DFT results

| compound | space group | case | method | calculated band gap Eg [eV] | measured |
|---|---|---|---|---|---|
| WMoSSe2Te | P3m1 | -1% biaxial strain in the (0001) plane | HSE06+D3(BJ) | 0.00 | - |
| tetragonal ordered InP0.875Sb0.125 | #115 | - | GW (G0W0@HSE06) | 1.08 | - |
| TaSiGe | P3112 | -1.6% uniaxial strain along [0001] | optB86b-vdW | 0.00 | unstrained TaSiGe (phase not stated): band gap = 0 eV (metallic, no gap) |
| V3WSi2C6 | P3m1 | P3m1 order with 8% unlike pairs | rMS-RPBEl | 0.00 | - |
| monoclinic cobalt niobate | #12 | - | PBE0 | 4.92 | - |
| orthorhombic ScIn3AlN5 | #44 | - | DFT-LDA | 0.71 | - |
| rhombohedral PdIn2SnO6 | #146 | - | r²SCAN+rVV10 | 0.00 | - |
| orthorhombic ordered Ge0.5Si0.5O2 | #65 | - | HSE12s | 5.82 | - |
| trigonal HfVMo2N4 | #156 | +0.5% (0001) biaxial strain | r²SCAN-L | 0.00 | - |
| cubic ZrFe2Ge | #225 | - | HSE | 1.84 | - |
| rhombohedral KScIn2Br6 | #146 | - | GW (G0W0@PBEsol) | 4.44 | - |
| trigonal silicon carbide | #156 | +2.25% shear, axes [11-20] and [0001] | SCAN0 | 3.47 | unstrained SiC (6H): band gap = 3.0 eV (approximate value) |
| hexagonal Ba2TlPCl2 | #187 | - | PBE0@PBE | 2.01 | - |
| monoclinic Ru6CuRhAl16 | #12 | - | GGA-PBEsol | 0.00 | - |
| orthorhombic MnFePtNi | #47 | under 4.5 GPa | TPSS | 0.00 | - |
| Hf5Bi4 | I4/m | -0.8% biaxial strain in the (001) plane | HSE | 0.00 | - |